compound & symmetry & method & B$_0$ [GPa] & experiment \\
\hline
In$_2$Sc$_2$S & No. 166 & HSE06 & 69 & - \\
Cd2SnSiAs4 & I-42m & HSE12s & 62 & - \\
Cd$_3$HgTe$_4$ & No. 121 & r2SCAN & 40 & - \\
BiAuCaSr & No. 216 & BEEF-vdW & 35 & - \\
Ni$_3$Pd$_2$CoAs$_3$ & No. 38 & PBEsol & 187 & - \\
Nb3CuAu2Zn6 & Cmmm & PBEsol & 151 & - \\
anatase TiO$_2$ & No. 141 & PET-OMAD-S (machine-learned potential) & 191 & bulk modulus 179 GPa (anatase) \\
Al$_4$AsSb$_3$ & No. 160 & HSE06 & 60 & - \\
Zn$_3$Hg$_2$S$_2$Se$_3$ & No. 160 & Stillinger-Weber (force field) & 68 & - \\
Mg2HgZn2S5 & R3m & PET-OMat-S (machine-learned potential) & 58 & - \\
TiHfZrO & No. 71 & MACE-MPA-0 (machine-learned potential) & 129 & - \\
In4AlGaN6 & Pm & GFN1-xTB (tight binding) & 83 & - \\
Sr$_4$AsBiO & No. 107 & MACE-MPA-0+D3(BJ) (machine-learned potential) & 44 & - \\
CrFePt2 & I-4m2 & PBEsol & 219 & - \\
Au$_3$CaB & No. 99 & HSE06 & 112 & - \\
SnSi$_4$O$_9$ & No. 5 & MACE-MPA-0 (machine-learned potential) & 110 & - \\
WZr$_4$HfN$_6$ & No. 156 & PBEsol & 281 & - \\
monoclinic PtHfLi₄O₆ & #5 & SevenNet-l3i5 (machine-learned potential) & 86 & - \\
MgZn3Te3Se & Amm2 & HSE06 & 46 & - \\
Zn3Ga3Sb2AsS3 & Cm & PET-OMat-S (machine-learned potential) & 53 & - \\
VPd2Pt & P4/mmm & HISS & 192 & - \\
MoVTiTe$_6$ & No. 8 & rVV10 & 36 & - \\
Cs2SbOF5 & I4mm & SevenNet-l3i5 (machine-learned potential) & 12 & - \\
Al2Ga3N3O3 & Pmm2 & PBEsol & 118 & - \\